orthorhombic strontium iron oxide (Sr₂Fe₃O₅) in No. 65 was studied in r²SCAN+rVV10, where its enthalpy of formation equals -2.0 eV/atom. hexagonal zirconium niobium nitride (ZrNb₂N₃) in No. 187 was studied in PBEsol, where its electron-phonon resistivity at 300 K equals 28 μΩ cm.